G0W0 with spin-orbit coupling gives Ga2GeSe (No. 122) a calculated VBM–CBM gap of 1.05 eV. r2SCAN predicts that Y4Al2O (No. 139) has a V/N of 24.1 A^3/atom. r2SCAN gives ZnMnCr4S8 (No. 216) (remark: without scattering by spins) a lattice thermal conductivity along the a axis at 300 K from the Boltzmann transport equation with r2SCAN of 17.07 W/m·K, a lattice contribution to the thermal conductivity along b at 300 K (Boltzmann transport, r2SCAN meta-GGA) of 17.07 W/m·K, a r2SCAN BTE lattice thermal conductivity along c at 300 K of 17.07 W/m·K, an isotope-pure κph at T = 300 K, averaged over directions (BTE, r2SCAN) of 17.34 W/m·K and a r2SCAN-BTE phonon thermal conductivity at 300 K, maximised over all directions of 17.07 W/m·K. r2SCAN predicts that Y9AlGe3S21 (R3) has a total magnetic moment per atom of 0.00 μ_B/atom. r2SCAN gives Ba2Sr2CaTi5O15 (Pm) a r2SCAN-BTE phonon thermal conductivity at 300 K, maximised over all directions of 4.00 W/m·K. r2SCAN gives a (221) slab of Ti3Co5 (No. 65) a surface energy of 2.35 J/m^2. HSE06 predicts that SbSe2 (No. 12) has a calculated smallest direct gap of 1.46 eV. r2SCAN gives Y6As5 (No. 12) an electrical resistivity due to phonon scattering at 300 K in the direction of highest conductivity (r²SCAN plus any spin-orbit coupling correction) of 25.02 μΩ-cm.